Simulation summary

compound  symmetry  case  method  result
hexagonal CaPPt  P6_3/mmc, No. 194  -  PBEsol  average DOS within approximately ±0.2 eV of the Fermi level 0.490 states/eV per atom; arithmetic mean of the Voigt and Reuss shear moduli 38.98 GPa; polycrystalline Young's modulus (Hill) 103.6 GPa; elastic stiffness constant C11 212.6 GPa; elastic stiffness constant C12 141.0 GPa; elastic stiffness constant C13 49.11 GPa
Ba3Au2Ge4  -  (001) film, about 9 Å thick (on the ordered crystal's own axes)  HSE06  average DOS within approximately ±0.2 eV of the Fermi level 0.533 states/eV per atom
tetragonal Al2CoRu2(001) surface  I4/mmm, No. 139  film thickness 7.0 Å  HSE06  average DOS within approximately ±0.2 eV of the Fermi level 0.163 states/eV per atom; degree of spin polarisation around EF 37.67 %; largest local spin magnetic moment μ_spin 2.438 Bohr magnetons
tetragonal MnTi2Zr  P4/mmm, No. 123  -  TASK  average DOS within approximately ±0.2 eV of the Fermi level 0.960 states/eV per atom; mean magnitude of the group velocity on the Fermi surface 2.601 10⁵ m/s